HISS run on α-Al2O3 (R-3c), interstitial Ru, net spin 0 μB at charge +2 and 1 μB at charge +1 (remark: this method missed its lab check) finished: transition level above valence band (+2/+1) = 6.07 eV, transition level below conduction band (+2/+1) = 3.37 eV